Calculated properties

Q: What does r²SCAN+rVV10//rev-vdW-DF2 give for SiCl(CH$_{3}$)$_{3}$ on the (111) surface of iridium (remark: the same calculation in rev-vdW-DF2 missed its lab check on binding energies)?
A: The ΔG$_{ads}$ (harmonic approximation, 200 °C, 10 Pa) is 0.36 eV, the ΔG$_{ads}$ (harmonic approximation, 300 °C, 10 Pa) is 0.60 eV and the ΔG$_{ads}$ (harmonic approximation, 400 °C, 10 Pa) is 0.83 eV.

Q: What does optB88-vdW//rev-vdW-DF2 give for SiF$_{2}$(CH$_{3}$)$_{2}$ on the (110) surface of tungsten (remark: the same calculation in rev-vdW-DF2 missed its lab check on binding energies)?
A: The ΔG$_{ads}$ (harmonic approximation, 200 °C, 10 Pa) is 0.66 eV, the ΔG$_{ads}$ (harmonic approximation, 300 °C, 10 Pa) is 0.90 eV and the ΔG$_{ads}$ (harmonic approximation, 400 °C, 10 Pa) is 1.13 eV.